DFT results

a fit to the RPA's screening (on r2SCAN's bands) run on triclinic MgSiO₃ [P-1, no. 2] finished: range-separation parameter of the model dielectric function = 1.44 Å⁻¹
a fit to the RPA's screening (on r2SCAN's bands) run on SbSiTe3 [R-3] finished: range-separation parameter of the model dielectric function = 1.15 Å⁻¹
a fit to the RPA's screening (on r2SCAN's bands) run on Al2Si2O7 [C2/c] finished: range-separation parameter of the model dielectric function = 1.44 Å⁻¹
a fit to the RPA's screening (on r2SCAN's bands) run on rhombohedral Zn₂In₂O₅ [R3m, no. 160] finished: range-separation parameter of the model dielectric function = 1.38 Å⁻¹
a fit to the RPA's screening (on r2SCAN's bands) run on monoclinic P₂Cl₄ [P2₁/c, no. 14] finished: range-separation parameter of the model dielectric function = 1.21 Å⁻¹
a fit to the RPA's screening (on r2SCAN's bands) run on Zn5TeSe4 [I-4m2] finished: range-separation parameter of the model dielectric function = 1.21 Å⁻¹
a fit to the RPA's screening (on r2SCAN's bands) run on monoclinic MgCd₂Te₃ [Cc, no. 9] finished: range-separation parameter of the model dielectric function = 1.12 Å⁻¹